DFT results

We ran PBEsol on ferroelectric orthorhombic HfO₂ (space group Pca21) with 6.25% of the anion sites occupied by Se (fully relaxed (zero stress), Hf₃₂O₆₀Se₄ supercell, single ferroelectric domain, Voigt axes 1 ∥ long lattice vector and 3 ∥ P counted from fluorite) (remark: not checked against measurements) and found that its piezoelectric strain constant d33 is -4.9 pm/V, its piezoelectric strain constant d31 is -3.1 pm/V, its piezoelectric strain constant d32 is 2.5 pm/V, its piezoelectric strain constant d15 is -1.1 pm/V, its piezoelectric strain constant d24 is 6.5 pm/V and its effective d33,f of a film clamped by its substrate, along c is -4.95 pm/V.
We ran HSE06 on Fe-doped wurtzite GaN with Fe on 16.7% of cation sites (cell and ions relaxed to zero stress, one Ga₄₀Fe₈N₄₈ SQS cell, single ferroelectric domain) (remark: the same calculation in r2SCAN+rVV10 missed its lab check; an electronic state is unsure) and found that its piezoelectric strain constant d33 is 2.9 pm/V, its piezoelectric strain constant d31 is -1.4 pm/V, its piezoelectric strain constant d15 is -2.6 pm/V and its effective d33,f of a film clamped by its substrate, along c is 2.05 pm/V.
When polar orthorhombic (space group No. 29) Hf₀.₅Zr₀.₅O₂ with Ca on 3.12% of cation sites, compensating V_O on 1.56% and uncompensated V_O on 1.56% of O sites (at zero stress, single quasirandom Zr₁₆Hf₁₅CaO₆₂ supercell without domain walls, tensor axes: 1 long axis, 3 along P (P = 0 in fluorite)) is calculated with LDA (remark: not checked against measurements), the piezoelectric strain constant d33 is -2.6 pm/V, the piezoelectric strain constant d31 is 0.0 pm/V, the piezoelectric strain constant d32 is -2.2 pm/V, the piezoelectric strain constant d15 is 0.3 pm/V, the piezoelectric strain constant d24 is 10.1 pm/V and the effective d33,f of a film clamped by its substrate, along c is -3.33 pm/V.
When wurtzite Al₀.₆₇Sc₀.₃₃N alloyed with Ca and Ti at 8.33% and 8.33% of the cation sites, respectively (cell and ions relaxed to zero stress, one Al₂₄Sc₁₆Ti₄Ca₄N₄₈ SQS cell, single ferroelectric domain) is calculated with r2SCAN (remark: the same calculation in r2SCAN+rVV10 missed its lab check; uncertain, as one strain is very soft; functionals disagree widely), the piezoelectric strain constant d33 is 36.1 pm/V.